Within HSE06-D3(BJ)//r2SCAN+rVV10, the reaction B-O-H* + HfCl4 → B-O-HfCl3* + HCl (next cycle's ligand exchange; following O-H* + BCl3 → O-BCl2* + HCl and then O-BCl2* + H2O → O-BCl(OH)* + HCl and then O-BCl(OH)* + H2O → O-B(OH)2* + HCl; the grafted B is bonded to one O of the surface) on low-cristobalite SiO2(101) with 4.9 single silanol groups per square nanometre (surface cell area 1.63 nm²) (remark: not checked against measurements) is found to have a ΔE_ads before reaction (negative if bound) of -1.12 eV, a reaction energy after desorption of the gaseous product, relative to the separated reactants of -0.16 eV, a reaction energy at the most stable site found, from separated reactants to separated products of -0.37 eV, a product-complex energy relative to the separated reactants (products adsorbed, not yet desorbed) of -0.67 eV and a desorption energy E_des (gaseous product) of 0.50 eV. Within r2SCAN+rVV10, the etch step (*Ge)GeF3 + HF(g) → *GeH + GeF4(g) (HF breaking the last Ge-Ge back bond; once the site has reacted with 2 F2) on F-Ge(100) surface (2×1, 1 F on each dimer atom) (1.28 nm² supercell) (remark: not checked against measurements) is found to have an energy of adsorption before reaction (negative = favourable) of -0.65 eV. The reaction SiH3Cl(g) → SiH2Cl* + H* (dissociative adsorption; SiH2Cl goes to the Si rest atom and H to the Si adatom) at an adatom and the nearest rest atom (bare Si and bare Si) on clean Si(111)-2×2 with adatoms (1.54 nm² surface cell) was studied in rev-vdW-DF2//r2SCAN+rVV10 (remark: not checked against measurements), where its pre-reaction adsorption energy (negative = energetically favorable) equals -0.40 eV and its relative energy of the product (non-interacting reactants taken as zero) equals -1.83 eV. The reaction GeH4(g) → GeH3* + H* (dissociative adsorption) at the two atoms of one dimer (bare Ge and bare Ge) on clean Si0.75Ge0.25(001)-(2×1) at the in-plane lattice constant of Si (−1.0% strain) (surface cell area 2.36 nm²) was studied in HSE06-D3(BJ)//r2SCAN+rVV10 (remark: not checked against measurements; one random arrangement of the alloy), where its ΔE_ads before reaction (negative if bound) equals -0.54 eV and its energy change on going from the separated reactants to the product equals -1.80 eV. The etch step (*N)2SiF2 + HF(g) → (*N)SiF3 + *NH (HF breaking the Si-N back bond; once the site has reacted with 1 HF; the site also has a dative bond to *NH2) on β-Si3N4(0001) with 6.0 F and 6.0 NH per nm² (1.50 nm² cell) was studied in RPBE//r2SCAN+rVV10 (remark: not checked against measurements; a lower adsorbed state, with the proton already passed, may exist), where its energy of adsorption before reaction (negative = favourable) equals -0.05 eV. Within r2SCAN+rVV10, the etch step CH3F(g) → CH3 (on 1 O) + F (on 1 Mg) (CH3F breaking its C-F bond) on bare MgO(100) (1.41 nm² cell) (remark: not checked against measurements) is found to have an energy of adsorption before reaction (negative = favourable) of -0.43 eV and an E_rxn (product minus isolated reactants) of -0.35 eV. Within r2SCAN+rVV10, the etch step (*C)3Si(OH) + H2O(g) → (*C)2Si(OH)2 + *CH (H2O breaking the Si-C back bond) on 4H-SiC(0001), with one OH on each top Si atom (0.98 nm² cell) (remark: not checked against measurements; on the hexagonally stacked one of this polytype's two terraces) is found to have an energy of adsorption before reaction (negative = favourable) of -0.49 eV, an E_rxn (product minus isolated reactants) of 1.80 eV and an energy change on forming the product from the separated reactants at the most favourable site identified of 1.67 eV. The etch step (*Ge)2(*SiCl)GeCl + Cl2(g) → (*Ge)2GeCl2 + *SiCl2 (Cl2 breaking the Ge-Si dimer bond) on (100) surface of Si0.5Ge0.5 in the 2×1 reconstruction with one Cl at each end of every dimer (target Ge bound before the step to Cl at 2.16 Å, Si at 2.47 Å and two Ge neighbours at 2.44 and 2.45 Å, 2.47 Å bond severed, in-plane cell area 1.22 nm²) was studied in HSE06-D3(BJ)//r2SCAN+rVV10 with a ωB97M-V cluster correction (remark: not checked against measurements; one random arrangement of the alloy), where its energy of adsorption before reaction (negative = favourable) equals -0.19 eV and its E_rxn (product minus isolated reactants) equals -1.76 eV. Within rev-vdW-DF2//r2SCAN+rVV10, the reaction (O)2GaEt* + H2O → (O)2Ga(OH)* + C2H6 (co-reactant's ligand exchange; following O-H* + GaEt3 → O-GaEt2* + C2H6 and then O-H* + O-GaEt2* → (O)2GaEt* + C2H6; the grafted Ga is bonded to two O and two OH of the surface) on hydroxylated β-Ga2O3(010) surface (5.8 terminal OH nm⁻², 5.8 bridging OH nm⁻²) (surface cell area 1.37 nm²) (remark: not checked against measurements) is found to have a ΔE_ads before reaction (negative if bound) of -1.00 eV, a reaction energy after desorption of the gaseous product, relative to the separated reactants of -0.40 eV, a reaction energy at the most stable site found, from separated reactants to separated products of -0.74 eV, a product-complex energy relative to the separated reactants (products adsorbed, not yet desorbed) of -0.70 eV and a desorption energy E_des (gaseous product) of 0.29 eV.